DFT results

- Ba3Pd2Zn4 (C2/m), (001) surface, 8.8 Å film: HSE (remark: doubtful) density of electronic states g(E) within roughly 0.2 eV on either side of the Fermi level 0.596 states/eV per atom
- ceria (CeO2), neutral interstitial oxygen (O_i), 48-atom supercell, O-rich conditions: HSE (remark: doubtful: it includes the strain energy of another functional's geometry) E_form 1.98 eV
- paratellurite (TeO2), iridium dopant on a tellurium site (Ir_Te), 1 of 8 replaced: GGA-PBEsol computed largest E_g near the Fermi energy 1.278 eV [lab value: undoped TeO2 (α, P41212): optical gap = 3.75 eV]
- BaGeAs2O8 (No. 12), neutral oxygen vacancy (V_O) (site 1 of 3), calculated in a cell of 36 atoms: PBE0 computed largest E_g near the Fermi energy 4.621 eV, computed energy of the lowest unoccupied state relative to the highest occupied state 4.621 eV
- Sr3Nb4O12 (No. 204): DFT-LDA density of electronic states g(E) within roughly 0.4 eV on either side of the Fermi level 0.169 states/eV per atom
- HfZrSe3Te (No. 164), neutral selenium vacancy (V_Se) (site 1 of 3), 36-site supercell, all Δμ = 0 relative to the elemental phases: MACE-MPA-0 (machine-learned potential) (remark: doubtful: it includes the strain energy of another functional's geometry) E_form 2.95 eV
- Sc3CuAl2 (P4/mmm), (101) surface, 15.3 Å film: r²SCAN density of electronic states g(E) within roughly 0.2 eV on either side of the Fermi level 0.623 states/eV per atom
- Sc2InSe (R-3m), (11-20) surface, 7.3 Å film: HSE computed band gap 0.00 eV
- RbK2Mn2F7 (I4/mmm), Fe substituting for Mn, 1 in 4: WC (remark: not the ground state) net spin magnetization integrated over the cell 19 μ_B, maximum atom-resolved spin moment 4.598 μ_B
- LaIrO5 (No. 15), nitrogen dopant on an oxygen site (N_O) (site 1 of 3), 10% N doping: r²SCAN a 9.250 angstrom, b-axis lattice constant 6.670 angstrom, c 7.522 angstrom, average distance from the impurity site to the 2 nearest atoms 1.814 angstrom, relative change in mean atomic volume -0.271 %
- CoPt2Ni4, (100)-oriented slab, roughly 8 angstroms thick, using the ordered phase's crystallographic axes, outermost platinum atoms replaced by palladium: GGA-PBEsol vacuum work function 4.85 eV
- TbFe4Al8 (No. 139), neutral aluminum-on-iron antisite defect (Al_Fe), calculated in a cell of 26 atoms: PBEsol+DMFT long-time d-shell moment in the paramagnet (maximum over sites) 0.922 μ_B, instantaneous d-shell moment (maximum over sites) 1.877 μ_B
- FeCo4Si3 (Cmmm): GGA-PBEsol heat of formation -0.55 eV/atom
- Ag3In (No. 59), (100) face, 9.4 Å thick film: HSE (remark: doubtful: it includes the strain energy of another functional's geometry) specific surface energy 0.70 J/m²
- K2Li2PbO4 (C2/m): r²SCAN volume per atom 13.5 A^3/atom
- Ga4Al2BP7 (No. 160), neutral gallium vacancy (V_Ga) (site 3 of 4), calculated in a cell of 56 atoms: optB86b-vdW maximum atom-resolved spin moment 0.236 μ_B
- FeCoSn2 (P4/mmm): GGA-PBEsol net magnetic moment μ 0.34 μB per atom
- RuIr2Co, (100) film, about 8 Å thick ({110} on the underlying tetragonal axes), with Ni for the outermost Ru: HISS (remark: doubtful) vacuum work function 4.65 eV
- RuIr4 (No. 166): GGA-PBEsol (remark: without LO-TO splitting) highest phonon wavenumber at q = 0 (without LO–TO splitting) 226 cm^-1
- Hf2Pt8AlNi5 (No. 1), two solute atoms far from each other: r²SCAN d_min(Al–Al) 4.633 angstrom
- ordered PtS0.5Se1.5, antimony dopant on a selenium site (Sb_Se) (site 5 of 6) in a sheet, 16.7% Sb doping: r2SCAN+rVV10 (remark: doubtful) vacuum work function 5.95 eV
- Mg2SeI2, sheet: MS2 IP 6.43 eV
- β-NaFeO2-type ZnGeN2, gold dopant on a zinc site (Au_Zn), 1 of 8 replaced: HSE computed largest E_g near the Fermi energy 1.112 eV, computed energy of the lowest unoccupied state relative to the highest occupied state 1.038 eV, net spin magnetization integrated over the cell 1 μ_B, maximum atom-resolved spin moment 0.357 μ_B [lab value: undoped ZnGeN2 (Pna21): band gap = 3.4 eV (photoluminescence)]
- CaAl2As2 (No. 166), neutral calcium vacancy (V_Ca), 65-site supercell, all Δμ = 0 relative to the elemental phases: GGA-PBEsol (remark: doubtful) E_form 3.08 eV